## NiAu2ZrO4 (No. 15)
r²SCAN+U results
density: 9.40 g/cm³
energy above competing phases: 100 meV/atom

## Cs3RbPb2Sn2 (C2)
r²SCAN+rVV10 results
density: 5.02 g/cm³
cohesive energy: 2.43 eV/atom